First-principles data

tetragonal Y2Pd5SiGe in P4mm by MS-PBEl (remark: doubtful: it includes the strain energy of another functional's geometry) -> mixing energy relative to Y2Pd5Si2 and Y2Pd5Ge2 in the P4/mmm structure 0.795 meV atom⁻¹